Computed values

Crystal; System; Functional; Remark; Diffusion energy barrier ΔE_diff (top of the easiest pathway through the glass, with the lowest-energy site as zero) [eV]
a-WO3; one H2 molecule, in the limiting constriction of one cell, whose centre lies 3.05 Å from the nearest atom of the undistorted network, shortest contact 3.07 Å for H···O; PBE0-D3(BJ) on r²SCAN+rVV10 geometries; "not checked against measurements; a learned potential made the glass; its cells are open ones, with large voids; a lower path may be missing; a structure isn't fully relaxed; the top is approximate, as no saddle converged"; 0.06